Calculated properties

Crystal & Space group & System & Theory & Remark & Result \\
\hline
C20H18 & C2 & - & PET-MAD-S 1.6+D3(BJ) (machine-learned potential) & - & frequency of the lowest Γ-point optical mode (negative values denote imaginary frequencies) 49.21 cm-1 \\
Ba2BO3Br & P321 & - & PBEsol & - & atomic volume 24.2 Å^3/atom \\
Cu2SiSeS2 & Cc & - & LDA & - & ΔHf -0.43 eV atom⁻¹ \\
Hf2Si5C7 & R3m & - & r²SCAN & - & ΔHf -0.21 eV atom⁻¹ \\
VTaFe4 & F-43m & - & PBEsol & doubtful; without LO-TO splitting & highest Γ-point phonon frequency 373 cm-1 \\
Ba2CrNbO6 & Fm-3m & +1.6% uniaxial strain along [111] & HSE06 & not the ground state & net spin moment 0.30 Bohr magnetons per atom \\
FeSeO & P21/c & - & HSE06 & - & shortest Se–X distance (X in the first shell) 1.845 angstrom; longest Se–X distance (X = first-shell neighbor) 2.369 angstrom \\
AgAuS & Ima2 & - & r2SCAN+D3(BJ) & - & ΔHf -0.07 eV atom⁻¹ \\
Ag3TlGa2S6 & I-4 & - & r²SCAN & - & electron band mass 0.14 m_e \\
ScGeSbSe4 & R3m & +0.8% biaxial strain in the (0001) plane & rev-vdW-DF2 & - & E(ε) − E(0) 0.794 meV atom⁻¹; average in-plane stress (tensile positive) 0.717 GPa \\
Sc2MnCuC & P4/mmm & - & r²SCAN & not the ground state; doubtful & bulk modulus B0 105 GPa \\
Co3Ga2 & P4/mmm & - & r²SCAN & doubtful & a-axis lattice constant 2.858 angstrom; cell length c 14.18 angstrom; ρ_calc 9.069 g/cm3; average nearest-neighbor distance ⟨dNN⟩ 2.455 angstrom \\